Simulation summary

Calculations on Sn$_2$Mn$_6$LaGe$_4$ (space group P6/mmm) with r²SCAN yield a formation energy of -0.2 eV per atom. With r2SCAN+rVV10, we obtain for InIrLu$_2$ (space group P4/mmm) a formation energy of -0.8 eV per atom. With r2SCAN+rVV10, we obtain for O3-type CrNaS$_2$ a formation energy of -1.3 eV per atom. With r²SCAN, we obtain for Ti2GeSi3 (space group Pmmn) a formation energy of -0.5 eV per atom.